compound; symmetry; system; method; work function [eV]
LiSi2B (101); P4_2/nmc; -; PBEsol; 3.83
Mn2Cu3Ga (12-32); R-3m; -; r2SCAN; 4.28
Nb4CrC4; I4/m; (130) surface, no spin; PBEsol; 3.87
Nb4V12SiB9 (103); P4/mcc; -; r2SCAN; 4.25